Calculated properties

| Formula | Symmetry | System | Functional | Remark | Defect formation energy [eV] | experimental value |
|---|---|---|---|---|---|---|
| A15 Nb$_{3}$Si | - | neutral vacant Nb site, 32-atom cell, Nb-rich | PBEsol | doubtful: it includes the strain energy of another functional's geometry | 2.39 | - |
| Lu$_{2}$IrAgBi$_{2}$ | R3m, #160 | neutral Lu antisite on the Ir site, 24-atom cell, from the pure elements | PET-OMat-S (machine-learned potential) | - | 3.68 | - |
| fcc Ag | - | neutral single vacancy, 27-atom cell, from the pure elements | LDA | doubtful: it includes the strain energy of another functional's geometry | 1.46 | Ag (Fm-3m): vacancy formation energy 1.09 eV (single vacancy, bulk and X-ray expansion) |
| B2 CoFe | Pm-3m | neutral Co-on-Fe antisite, 32-atom cell, Co-rich | PET-OMat-S (machine-learned potential) | - | 0.17 | - |
| Ba2LaTaO6 | R-3 | neutral O vacancy, 40-atom cell, from the pure elements | WC | doubtful: it includes the strain energy of another functional's geometry | 6.71 | - |
| L12 La3In | Pm-3m | neutral In vacancy, 32-atom cell, In-rich | r²SCAN | doubtful | 3.27 | - |
| HfTi$_{7}$Si$_{8}$ | Pm, #6 | neutral vacant Ti site (site 2 of 7), 32-atom cell, from the pure elements | r²SCAN | - | 3.39 | - |
| Nb$_{3}$W$_{2}$C$_{2}$N$_{3}$ | P3m1, #156 | neutral vacant W site (site 1 of 2), 40-atom cell, from the pure elements | PBE | - | 4.96 | - |
| In4AlAs2Sb3 | Cm | neutral In vacancy (site 3 of 4), 30-atom cell, from the pure elements | PBEsol | - | 1.84 | - |
| TaNbMo$_{2}$Al$_{12}$ | Pmmm, #47 | neutral Al antisite on the Mo site, 32-atom cell, from the pure elements | LAK | doubtful: it includes the strain energy of another functional's geometry | 2.39 | - |
| In$_{2}$Ga$_{3}$As$_{5}$ | Cm, #8 | neutral Cu at an interstitial site, 30-atom cell, from the pure elements | PBE | doubtful | 1.26 | - |
| Li$_{2}$TaNbO$_{6}$ | R3, #146 | neutral Nb antisite on the Li site (site 1 of 2), 40-atom cell, from the pure elements | PBE | - | 2.58 | - |
| Ga$_{5}$P$_{4}$As | Cm, #8 | neutral vacant P site (site 4 of 4), 30-atom cell, from the pure elements | PBEsol+D3 | doubtful: it includes the strain energy of another functional's geometry | 3.40 | - |
| TaNbC$_{2}$ | R$\bar{3}$m, #166 | neutral vacant C site, 28-atom cell, from the pure elements | SevenNet-0 (machine-learned potential) | - | 0.49 | - |
| MgTaNbO6 | P-421m | neutral Ta-on-Mg antisite, 36-atom cell, from the pure elements | r²SCAN | doubtful: the cell isn't fully relaxed | 1.98 | - |
| BiSb$_{5}$Se$_{3}$Te$_{6}$ | P1, #1 | neutral Se antisite on the Sb site (site 1 of 5), 30-atom cell, from the pure elements | PBE+D3(BJ) | - | 1.01 | - |
| Si$_{3}$CGe$_{2}$ | P3m1, #156 | neutral vacant Ge site (site 2 of 2), 24-atom cell, from the pure elements | LDA | - | 1.71 | - |
| HfZrS$_{4}$ | P$\bar{3}$m1, #164 | neutral Hf self-interstitial, 24-atom cell, from the pure elements | SCAN | doubtful: it includes the strain energy of another functional's geometry | -1.57 | - |
| rutile GeO$_{2}$ | P4$_{2}$/mnm, #136 | neutral Li at an interstitial site, 24-atom cell, O-rich | PBE | doubtful: it includes the strain energy of another functional's geometry | 0.45 | - |
| HfZr$_{3}$O$_{8}$ | Pmm2, #25 | neutral vacant O site (site 6 of 6), 24-atom cell, from the pure elements | MACE-MPA-0 (machine-learned potential) | - | 6.03 | - |
| MgCu2-type ScAl$_{2}$ | - | neutral vacant Al site, 24-atom cell, Sc-rich | PBE | - | 1.13 | - |
| Sn2Si3Ge5 | Cm | neutral Sn vacancy (site 1 of 2), 30-atom cell, from the pure elements | MACE-MPA-0 (machine-learned potential) | - | 0.73 | - |
| Ti$_{4}$Nb$_{3}$Al$_{9}$ | P4/mmm, #123 | neutral Al antisite on the Ti site (site 2 of 3), 32-atom cell, from the pure elements | SevenNet-0 (machine-learned potential) | - | -0.21 | - |
| PtTe | R$\bar{3}$m, #166 | neutral Te antisite on the Pt site, under +1% of biaxial strain in the (0001) plane, 28-atom cell, Te-rich | PET-OMAD-S (machine-learned potential) | - | -0.18 | - |